Simulation summary

We ran HSE on As migration by the interstitial mechanism in BN (zinc-blende, charge +5) (remark: In r2SCAN a form with the displaced host atom further from the guest, or the host further rearranged, lies up to 1.0 eV below the lowest compact form; this method missed its lab check) and found that its migration barrier (in all three dimensions) is 7.41 eV.
We ran HSE on Ga migration by the interstitial mechanism in TiO2 (P42/mnm) (rutile, charge +3) and found that its migration barrier (along [0 0 1]) is 0.18 eV.
We ran RPA+ on r2SCAN's orbitals on interstitial S diffusion in bixbyite In2O3 (+2 charge state) (remark: this method missed its lab check) and found that its migration barrier (in all three dimensions) is 1.44 eV.
We ran RPA+ on r2SCAN's orbitals on interstitial Sb diffusion in monoclinic ZrO2 (-1 charge state) (remark: this method missed its lab check) and found that its migration barrier (within the (1 0 0) plane) is 1.74 eV.
When Zn migration by the interstitial mechanism in Zn2SnO4 (P4122) (charge: 2, path: the easiest) is calculated with r2SCAN on a learned potential's paths, the migration barrier is 0.39 eV.
When interstitial Ta diffusion in zinc-blende BAs (+1 charge state) is calculated with HSE (remark: this method missed its lab check), the migration barrier (in all three dimensions) is 3.18 eV.
When interstitial Na diffusion in α-quartz GeO2 (+1 charge state) is calculated with CCSD(T) embedded in RPA+ (remark: 1 of the search's elastic bands or relaxations gave no result, which could hide a lower path; this method missed its lab check), the migration barrier (along [0 0 1]) is 0.09 eV.
When Pt migration by the interstitial mechanism in Al2O3 (corundum, charge 0) is calculated with RPA+ on r2SCAN's orbitals (remark: r2SCAN's barrier changed by +0.32 eV from the smaller supercell to the larger, so it may not be converged in the cell's size; this method missed its lab check), the migration barrier (in all three dimensions) is 1.25 eV.
When O vacancy hopping in Ba3Sc2O5S (P4/mmm) (ion charge: -2, path: the easiest) is calculated with r2SCAN on a learned potential's paths, the migration barrier is 0.68 eV.
We ran r2SCAN+rVV10 on a learned potential's paths on Cd migration by the vacancy mechanism in CdGaSbS (R3m) (charge: 2, path: the easiest) and found that its migration barrier is 0.81 eV.
We ran RPA+ on HSE06's orbitals on interstitial H diffusion in β-Ga2O3 (+1 charge state) (remark: this method missed its lab check) and found that its migration barrier (along [0 1 0]) is 0.37 eV.
We ran r²SCAN on Ge migration by the interstitial mechanism in SnO (P4/nmm) (tetragonal, charge 0) and found that its migration barrier (within the (0 0 1) plane) is 0.59 eV and its upper bound on the migration barrier (in all three dimensions) is 1.57 eV.
We ran r²SCAN on Fe migration by the interstitial mechanism in WS2 (P63/mmc) (bulk 2H, charge +1, unpaired electrons: 3) and found that its migration barrier (within the (0 0 1) plane) is 0.49 eV.
When interstitial Ar diffusion in rutile SnO2 (neutral) is calculated with HSE (remark: this method missed its lab check), the migration barrier (along [0 0 1]) is 0.21 eV.
We ran HSE on Si migration by the vacancy mechanism in GaP (zinc-blende, on Ga's site, paired with a vacancy of Ga, charge -2) (remark: this method missed its lab check) and found that its migration barrier (in all three dimensions) is 2.65 eV.
When interstitial Ga diffusion in orthorhombic YF3 (+1 charge state) is calculated with HSE, the migration barrier (along [0 1 0]) is 0.60 eV.
We ran HSE06 on a learned potential's paths on Cd migration by the interstitial mechanism in zinc-blende CdS (F-43m) (charge: 2, path: the easiest) and found that its migration barrier is 0.67 eV.
When interstitial Si diffusion in GaN (+2 charge state) is calculated with r²SCAN (remark: In r2SCAN a form with the displaced host atom further from the guest, or the host further rearranged, lies up to 0.3 eV below the lowest compact form), the migration barrier (within the (0 0 1) plane) is 1.25 eV and the upper bound on the migration barrier (in all three dimensions) is 1.66 eV.
When interstitial Mn diffusion in AlN (+2 charge state, unpaired electrons: 5) is calculated with r²SCAN, the migration barrier (within the (0 0 1) plane) is 1.24 eV and the upper bound on the migration barrier (in all three dimensions) is 1.64 eV.
We ran r2SCAN on a learned potential's paths on Si migration by the vacancy mechanism in CrB-type YSi (Cmcm) (path: the easiest) and found that its migration barrier is 0.95 eV.
When interstitial Cu diffusion in famatinite Cu3SbS4 (path: the easiest) is calculated with r2SCAN on a learned potential's paths, the migration barrier is 0.20 eV.
When vacancy-mediated Cu diffusion on the Zr sublattice in rock-salt ZrN is calculated with r²SCAN, the migration barrier (in all three dimensions) is 3.10 eV and the top of the highest hop in which the guest moves is 3.10 eV.
We ran RPA+ on r2SCAN's orbitals on interstitial Cu diffusion in GaAs (+1 charge state) and found that its migration barrier (in all three dimensions) is 0.22 eV.
When Se migration by the interstitial mechanism in zinc-blende ZnSe (F-43m) (path: the easiest) is calculated with r2SCAN on a learned potential's paths, the migration barrier is 0.08 eV.
We ran HSE on interstitial W diffusion in polar orthorhombic HfO2 (+6 charge state) and found that its migration barrier (along [0 0 1]) is 2.66 eV.
When Co migration by the interstitial mechanism in Cu2O (Pn-3m) (cuprite, charge +1, unpaired electrons: 2) is calculated with r²SCAN (remark: The search reached its limit of time before it had tried every likely hop, so a lower path is likelier than usual), the migration barrier (in all three dimensions) is 0.67 eV.
We ran r²SCAN on V migration by the interstitial mechanism in Si2N2O (orthorhombic, charge +2, unpaired electrons: 3) (remark: this method missed its lab check) and found that its migration barrier (along [0 0 1]) is 0.70 eV.
When Zn migration by the interstitial mechanism in HfZrO4 (ordered ferroelectric, charge 0) is calculated with RPA+ on r2SCAN's orbitals (remark: this method missed its lab check), the migration barrier (along [1 0 0]) is 1.67 eV.
When interstitial Ni diffusion in 4H-SiC (neutral) is calculated with RPA+ on HSE06's orbitals (remark: this method missed its lab check), the migration barrier (within the (0 0 1) plane) is 1.85 eV.
We ran r²SCAN on Mo migration by the interstitial mechanism in Y3Al5O12 (Ia-3d) (garnet, charge +3, unpaired electrons: 3) and found that its migration barrier (in all three dimensions) is 1.61 eV.
We ran r²SCAN on Ge migration by the vacancy mechanism in TaC (Fm-3m) (rock-salt, on Ta's site, paired with a vacancy of Ta) (remark: The lowest form has the vacancy as far from the guest as the definition allows, so they may repel, and be kept together only by the definition) and found that its migration barrier (in all three dimensions) is 4.36 eV and its top of the highest hop in which the guest moves is 1.27 eV.
When W migration by the interstitial mechanism in Sc2O3 (Ia-3) (bixbyite, charge +2, unpaired electrons: 2) is calculated with r²SCAN, the migration barrier (in all three dimensions) is 2.66 eV.